DFT results

GGA-PBEsol predicts that orthorhombic PtPd₂Zn (Pmmm) (using the PtPd₂Al cell parameters) has a theoretical bandgap energy of 0.00 eV.
GGA-PBEsol gives tetragonal PdNiGe (P4/nmm) a volume per atom of 13.3 Å³ per atom.
rev-vdW-DF2 gives rhombohedral Sc₂BiSe (R3̄m) (remark: without LO-TO splitting) a highest phonon wavenumber at q = 0 (without LO–TO splitting) of 228 cm^-1.
r²SCAN gives Cs2KCu3As2 (R-3m) an average electron effective mass of 0.63 m_e.
rev-vdW-DF2 gives hexagonal NaLuO₂ (P6₃/mmc) (at 4 GPa) a volume per atom of 12.8 Å³ per atom.
MS-B86bl gives rhombohedral In₃Al₂N₄As (R3m) (under biaxial strain of -1% in the (101̄0) plane) a density of electronic states g(E) within roughly 0.2 eV on either side of the Fermi level of 0.050 states/eV per atom.
vdW-DF2 gives trigonal WMo₂S₅Se (P3m1) an average electron effective mass of 0.73 m_e.
r²SCAN predicts that orthorhombic BaSrMg (Imma) has a ΔE_f of 0.04 eV per atom.